First-principles data

Crystal & System & Method & Remark & (0/-1) charge transition level above the a-Al$_{2}$O$_{3}$ VBM [eV] & Thermodynamic transition level (0/-1), energy below the conduction band minimum of amorphous Al$_{2}$O$_{3}$ [eV] & (0/-1) charge transition level above the a-SiO$_{2}$ VBM [eV] & Thermodynamic transition level (0/-1), energy below the conduction band minimum of amorphous SiO$_{2}$ [eV] & (-1/-2) charge transition level above the a-Al$_{2}$O$_{3}$ VBM [eV] & Thermodynamic transition level (-1/-2), energy below the conduction band minimum of amorphous Al$_{2}$O$_{3}$ [eV] \\
\hline
O vacancy near the amorphous Al$_{2}$O$_{3}$/amorphous SiO$_{2}$ interface & 3-coordinated site (all Al) in amorphous Al$_{2}$O$_{3}$, 2.1 Å away from interface 2 & HSE06 hybrid DFT & one site in one model; a metastable level; the glass itself may hold the carrier; this method missed its lab check & 5.17 & 0.27 & 5.66 & 1.82 & 5.15 & 0.28 \\